DFT results

| compound | space group | case | theory | result |
|---|---|---|---|---|
| Nb3NiS6 | #182 | Mn incorporated on the Ni sublattice, 1 out of 4 | PBEsol | near-Fermi-level density of states (DOS, window half-width ≈ 0.4 eV) 0.517 states/eV per atom; spin polarization near the Fermi level 4.13 %; total spin magnetic moment of the cell 3.698 μ_B; maximum spin magnetic moment on a single atom 0.692 μ_B |
| ZrTi4Co | #123 | W incorporated on the Zr sublattice, 1 out of 4 | HSE03 | near-Fermi-level density of states (DOS, window half-width ≈ 0.4 eV) 0.846 states/eV per atom; spin polarization near the Fermi level 2.87 %; total spin magnetic moment of the cell 2.084 μ_B; maximum spin magnetic moment on a single atom 1.533 μ_B |
| Pd3Ag | #65 | Zn incorporated on the Pd sublattice (next to 4 Ag and 8 Pd), 1 out of 27 | LDA | near-Fermi-level density of states (DOS, window half-width ≈ 0.4 eV) 1.039 states/eV per atom |
| Co6Ga5Al | Cmmm | neutral Co vacancy (next to 1 Al and 7 Ga), 36-atom cell | HSE06 | near-Fermi-level density of states (DOS, window half-width ≈ 0.4 eV) 0.223 states/eV per atom |
| Hf4GaGeB2 | #38 | - | PBEsol | near-Fermi-level density of states (DOS, window half-width ≈ 0.4 eV) 0.590 states/eV per atom |
| V6WGe | #38 | neutral Ge-on-vanadium antisite defect (site 3 of 4), calculated in a cell of 32 atoms | HSE06 | near-Fermi-level density of states (DOS, window half-width ≈ 0.4 eV) 0.669 states/eV per atom |
| NbAuAl | #107 | neutral Nb vacancy, calculated in a cell of 27 atoms | PBEsol | near-Fermi-level density of states (DOS, window half-width ≈ 0.4 eV) 0.456 states/eV per atom |
| Ru3Pt4NiAl4 | #8 | - | r2SCAN+SOC | near-Fermi-level density of states (DOS, window half-width ≈ 0.4 eV) 0.693 states/eV per atom |